Calculated properties

[DFT (r2SCAN)] N1 Ta2 Zr1 [P4/nmm, no. 129]: net magnetization = 0.00 μB/atom
[r2SCAN+rVV10] Ca2 La1 N1 [P4/nmm, no. 129] (remark: the magnetic order is undecided): net magnetization = 0.13 μB/atom
[DFT (r2SCAN)] Ge1 H2 K3 N1 O3 [P-1, no. 2]: net magnetization = 0.00 μB/atom
[DFT (r2SCAN)] Ti3Ni2 [Pmmm]: net magnetization = 0.00 μB/atom
[DFT (r2SCAN)] As1 Co1 Ni1 [Amm2, no. 38]: net magnetization = 0.00 μB/atom
[DFT (r2SCAN)] beryllium aluminum oxide [Pnma, no. 62]: net magnetization = 0.00 μB/atom
[DFT (r2SCAN)] B1 barium telluride: net magnetization = 0.00 μB/atom
[DFT (r2SCAN)] Al7 Cu1 N16 Ti8 [P-1, no. 2]: net magnetization = 0.00 μB/atom
[r2SCAN+U] Ga1 Mo8 O32 Zr7 [C2, no. 5]: net magnetization = 0.31 μB/atom
[r2SCAN+rVV10] orthorhombic gadolinium scandate: net magnetization = 0.00 μB/atom
[DFT (r2SCAN)] P2 S6 Ti1 [Fdd2, no. 43]: net magnetization = 0.00 μB/atom
[DFT (r2SCAN)] Ba1 Ca2 Li1 [P4mm, no. 99] (remark: the magnetic order is undecided): net magnetization = 0.07 μB/atom
[DFT (r2SCAN)] CeNi2Si2 [I4/mmm]: net magnetization = 0.10 μB/atom
[r2SCANh] S32 Sn1 Ti15 [R-3m, no. 166]: net magnetization = 0.00 μB/atom
[DFT (r2SCAN)] Hf4 Nb1 Sc1 Si4 [P4/m, no. 83]: net magnetization = 0.07 μB/atom
[B3LYP] sulvanite-type Cu3NbS4 [P-43m]: net magnetization = 0.00 μB/atom
[hybrid DFT (HSE06)] calcium metavanadate [C2/m, no. 12]: net magnetization = 0.00 μB/atom
[DFT (r2SCAN)] InRhO3 perovskite: net magnetization = 0.00 μB/atom
[PBE0] FeAl31O48 [R3] (remark: the magnetic order is undecided): net magnetization = 0.06 μB/atom
[r2SCAN+rVV10] Cs1 Ge1 K1 S2 [C2/m, no. 12]: net magnetization = 0.00 μB/atom
[DFT (r2SCAN)] Ag2 Mg4 Sr1 [I4/mmm, no. 139]: net magnetization = 0.00 μB/atom
[DFT (r2SCAN)] Zr3Ru [I-42m]: net magnetization = 0.00 μB/atom
[DFT (r2SCAN)] S4 Sn1 Y6 [Cmcm, no. 63]: net magnetization = 0.00 μB/atom
[r2SCAN+U] La4 Mg1 Mo2 O12 [C2/m, no. 12]: net magnetization = 0.00 μB/atom